{"formula": "4H-SiC", "case": "Sn replacing C, 4H, hexagonal carbon site, +1 charge state with 1 unpaired electron, defect density 1e20 cm⁻³, electron-phonon scattering neglected, isotropic average", "xc": "r2SCAN + T-matrix and Boltzmann transport", "remark": "this method missed its lab check on dopants that give free carriers; the defect's scattering is probably a little low; leaves out scattering by the defect's spin or reorientation; rough, as its electronic state depends on the k-points", "lattice thermal conductivity reduction at 300 K [%]": 72, "additional thermal resistivity at 300 K [m K/kW]": 5.9}
{"formula": "2H-AlN", "case": "K replacing Al, defects of charge -2 at 1×10²⁰ cm⁻³, no scattering by free electrons or holes, mean over crystal directions", "xc": "r2SCAN + T-matrix and Boltzmann transport", "remark": "this method missed its lab check on dopants that give free carriers; the defect's scattering is probably a little low", "lattice thermal conductivity reduction at 300 K [%]": 64, "additional thermal resistivity at 300 K [m K/kW]": 5.2}
{"formula": "c-BN", "case": "Ni replacing B, defect conc. 1E20/cm³, zero charge, 3 unpaired e⁻", "xc": "r2SCAN + T-matrix and Boltzmann transport", "remark": "this method missed its lab check; leaves out scattering by the defect's spin or reorientation", "lattice thermal conductivity reduction at 300 K [%]": 56, "additional thermal resistivity at 300 K [m K/kW]": 1.5}
{"formula": "cubic diamond (C)", "case": "Mo at a substitutional site, defect charge -1, spin moment 1 μB, 1×10²⁰ defects per cm³, phonon-electron scattering not included", "xc": "r2SCAN + T-matrix and Boltzmann transport", "remark": "this method missed its lab check on dopants that give free carriers; leaves out scattering by the defect's spin or reorientation; rough, as its electronic state depends on the k-points; the force constants are rough", "lattice thermal conductivity reduction at 300 K [%]": 80, "additional thermal resistivity at 300 K [m K/kW]": 1.8}
{"formula": "wurtzite InN", "case": "vacancy on In's site, defects of charge -3 at 1×10²⁰ cm⁻³, no scattering by free electrons or holes, mean over crystal directions", "xc": "HSE06 (partly with r2SCAN force constants) + T-matrix and Boltzmann transport", "remark": "the same calculation in r2SCAN missed its lab check on dopants that give free carriers; the defect's scattering is probably a little low; a lower structure may have been missed; this charge state may not be the stable one", "lattice thermal conductivity reduction at 300 K [%]": 72, "additional thermal resistivity at 300 K [m K/kW]": 20}
{"formula": "zinc-blende GaP", "sg": "F-43m", "case": "Ta on Ga's site, neutral, 2 unpaired electrons, 1e20 defects/cm³", "xc": "PBEsol (partly with r2SCAN force constants) + T-matrix and Boltzmann transport", "remark": "the same calculation in r2SCAN missed its lab check; leaves out scattering by the defect's spin or reorientation; from a small supercell, whose images affect the defect strongly", "lattice thermal conductivity reduction at 300 K [%]": 65, "additional thermal resistivity at 300 K [m K/kW]": 20}
{"formula": "rock salt MgO", "case": "vanadium replacing Mg, defect conc. 1E20/cm³, zero charge, 3 unpaired e⁻", "xc": "r2SCAN + T-matrix and Boltzmann transport", "remark": "this method missed its lab check; leaves out scattering by the defect's spin or reorientation", "lattice thermal conductivity reduction at 300 K [%]": 9.7, "additional thermal resistivity at 300 K [m K/kW]": 2.0}
{"formula": "sapphire (Al2O3)", "case": "C interstitial, defects of charge +4 at 1×10²⁰ cm⁻³, no scattering by free electrons or holes, mean over crystal directions", "xc": "HSE06 (partly with r2SCAN force constants) + T-matrix and Boltzmann transport", "remark": "the same calculation in r2SCAN missed its lab check on dopants that give free carriers; the defect's scattering is probably a little low", "lattice thermal conductivity reduction at 300 K [%]": 26, "additional thermal resistivity at 300 K [m K/kW]": 9.3}